DFT results

1. thermal ALD of Mo on Mo(110) from Mo(PhMe)2, then O2, then H2, doses: 10 Pa for 2 s then 100 Pa for 10 s then 100 Pa for 10 s, with 5 s purges: a mean-field microkinetic model on rev-vdW-DF2 (worse than guessing on published processes) (remark: this model missed its lab check; depends on steps whose barriers are unknown; the model has no sink for the precursor's carbon, so any that stays limits growth; saturation is unsure, as dense layers rebuild the surface; no growth of Mo, with solid MoO2 favoured; that may be false, as this functional puts deposition too far uphill; the lack of growth may be false, as a ligand can't leave in the model) net per-cycle Mo growth at 100 °C 0.00 atoms/nm², net per-cycle Mo growth at 200 °C 0.00 atoms/nm²